m-HfO2, S–Ca defect pair (S_O–Ca_Hf), charge +1, spin 1/2, on the O site with 3 Hf at a mean 2.08 Å, about C1 symmetry, nucleus: Hf with 6 O at 2.02 to 2.20 Å and 1 S at 2.50 Å, 2.5 Å from the atom with the most spin; DFT-HSE06 (remark: this charge is never the stable one); net spin on the atom (in its Voronoi cell): -0.001 electrons; net d spin on the atom (in its PAW sphere): -0.004 electrons